Computed values

Formula; Space group; System; Theory; Remark; Heat of formation [eV atom⁻¹]; measured
KCrS2; P-3m1; -; MACE-MPA-0 (machine-learned potential); -; -0.92; -
As2AuCs3K2; R-3m, #166; -; DFT (PBEsol); -; -0.42; -
avogadrite (KBF4); Pnma; -; rev-vdW-DF2; doubtful: it includes the strain energy of another functional's geometry; -3.04; formation enthalpy -1887 kJ/mol (single crystal, 298 K, reaction calorimetry)
Mg5Pt3; I4/mcm, #140; -; PET-OMat-S (machine-learned potential); -; -0.72; -
As4Ga4InN; R3m, #160; -; OFR2; doubtful: it includes the strain energy of another functional's geometry; -0.30; -
AlGa4P3Sb2; Cm, #8; -; DFT (PBEsol); -; -0.27; -
PdTa2; Fmmm, #69; -; r²SCAN+SOC; doubtful: it includes the strain energy of another functional's geometry; -0.23; -
I2La2Pb; R-3m, #166; 2D slab, 1-layer; r²SCAN+rVV10+SOC; -; -1.51; -
AlRbS2; C2, #5; -; PET-OMat-S+D3(BJ) (machine-learned potential); -; -1.36; -
RuPt2Ni2Al5; P4mm; -; DFT (r2SCAN); -; -0.84; -
Ge4MoTi; F222, #22; -; DFT (r2SCAN); -; -0.21; -
Cr2HfN4V; R3m, #160; -; DFT (PBEsol); doubtful; -0.96; -
Ti2NbAl9; Immm; -; hybrid DFT (HSE06); doubtful: it includes the strain energy of another functional's geometry; -0.46; -
La2Cu2AsP; C2/m; -; vdW-DF-cx; doubtful: it includes the strain energy of another functional's geometry; -0.95; -
CuAg5As2S8; C2; -; DFT (PBEsol); -; -0.10; -
MnNb8; I4/mmm, #139; -; PET-OMat-S (machine-learned potential); -; 0.00; -